DFT results

We ran transition-state theory on optB88-vdW//r2SCAN+rVV10 (no better than guessing on published processes) on the initial uptake of tricarbonyl(trimethylenemethane)ruthenium after the inhibitor acetylacetone (enol) (100 Pa; a full layer wherever it stays) on bare Pt(111) versus amorphous SiO2 with 4.1 OH per nm² (precursor at 10 Pa) (remark: r2SCAN+rVV10 missed its lab check on sticking probabilities; first steps on ideal surfaces, not a film's selectivity; one patch of a glass that a learned potential made; the limits are for a further step that takes 1 s or no time; the reference surface relaxed to a lower form; the slab has a lower form; this approach missed its lab check on selectivity; uptake on Pt(111) may be too high) and found that its lower limit of the common logarithm of the Pt(111)-to-SiO2 uptake-rate ratio at 250 °C is -11.0, its lower limit of the common logarithm of the Pt(111)-to-SiO2 uptake-rate ratio at 350 °C is -9.3, its upper limit of log10 of the uptake rate on Pt(111) over that on SiO2 at 250 °C is -8.7 and its upper limit of log10 of the uptake rate on Pt(111) over that on SiO2 at 350 °C is -5.3.